Computed values

Compound  System  Functional  Remark  Marcus capture barrier (hole capture at charge 0) [eV]
m-hafnium(IV) oxide  Rh$_\text{i}$ center, net spin moment: 0 μB for charge +1, 1 μB for charge 0  r2SCAN  one charge is never the lowest (negative U); the host also self-traps holes; from an extrapolated curve; such barriers missed their lab check, and real ones can be far lower  0.80